CsScCdF6 (space group P312) / HSE / lowest q = 0 optical phonon frequency ν_opt (minus sign if imaginary) 54.07 cm^-1
BiTeS (space group C2/m) / GGA-PBEsol / lowest q = 0 optical phonon frequency ν_opt (minus sign if imaginary) 27.69 cm^-1
GaNbO₄ (gallium niobate) (space group Cmcm), cell parameters taken from LuNbO₄ / GGA-PBEsol / lowest q = 0 optical phonon frequency ν_opt (minus sign if imaginary) -169.5 cm^-1 / average electronic part of the relative permittivity 3.962 / polarization-averaged long-wavelength refractive index 1.990
LaCr₂Si₂C (space group P4/mmm) / r²SCAN / lowest q = 0 optical phonon frequency ν_opt (minus sign if imaginary) 161.1 cm^-1
SrCa₂LaNi (space group P4/mmm), under biaxial strain of -2.25% in the (100) plane / SevenNet-l3i5 (machine-learned potential) / lowest q = 0 optical phonon frequency ν_opt (minus sign if imaginary) -74.18 cm^-1
ordered In₀.₇₅Al₀.₂₅As (space group R3m), +1.6% strain applied along the [112̄0] axis / GGA-PBEsol / lowest q = 0 optical phonon frequency ν_opt (minus sign if imaginary) 35.31 cm^-1
Ga₂AlAs₃ (space group P3m1), at 4 GPa / GGA-PBEsol / lowest q = 0 optical phonon frequency ν_opt (minus sign if imaginary) 52.10 cm^-1 / isotropic average of the lattice thermal conductivity tensor at 300 K 33.59 W m⁻¹ K⁻¹ / κ_L (⊥ c, 300 K) 35.62 W m⁻¹ K⁻¹ / isotropic average of the lattice thermal conductivity tensor at 300 K in the absence of isotopic disorder 34.09 W m⁻¹ K⁻¹
InAl₂NSb₂ (space group Cm) / PET-OMat-S (machine-learned potential) / lowest q = 0 optical phonon frequency ν_opt (minus sign if imaginary) 26.81 cm^-1
In4AsSb3 (space group Pmm2), +1% biaxial strain in the (001) plane / r²SCAN / lowest q = 0 optical phonon frequency ν_opt (minus sign if imaginary) 41.00 cm^-1
BaTiNiAs₂ (space group I4̄m2) / PET-OMat-S (machine-learned potential) / lowest q = 0 optical phonon frequency ν_opt (minus sign if imaginary) 81.69 cm^-1
LiNbPtZn (space group F4̄3m) / PET-OMat-S (machine-learned potential) / lowest q = 0 optical phonon frequency ν_opt (minus sign if imaginary) 170.1 cm^-1 / isotropic average of the lattice thermal conductivity tensor at 300 K 12.40 W m⁻¹ K⁻¹ / isotropic average of the lattice thermal conductivity tensor at 300 K in the absence of isotopic disorder 12.86 W m⁻¹ K⁻¹
Sr₃PbO₄ (space group Amm2), under biaxial strain of +4.5% in the (100) plane / r²SCAN / lowest q = 0 optical phonon frequency ν_opt (minus sign if imaginary) -74.56 cm^-1 / average electronic part of the relative permittivity 4.604 / polarization-averaged long-wavelength refractive index 2.146
SrSiO₃ (strontium metasilicate) (space group R3̄) / PET-OMat-S (machine-learned potential) / lowest q = 0 optical phonon frequency ν_opt (minus sign if imaginary) 139.4 cm^-1
CdAl₄Sb₄Te (space group R3m) / PET-OMAD-S (machine-learned potential) / lowest q = 0 optical phonon frequency ν_opt (minus sign if imaginary) 30.29 cm^-1
InAgZn (space group P-6m2) / HSE / lowest q = 0 optical phonon frequency ν_opt (minus sign if imaginary) 17.87 cm^-1
CaBi (space group P6₃/mmc), +1.6% biaxial strain in (0001), no Poisson relaxation / PET-OMat-S (machine-learned potential) / lowest q = 0 optical phonon frequency ν_opt (minus sign if imaginary) 51.01 cm^-1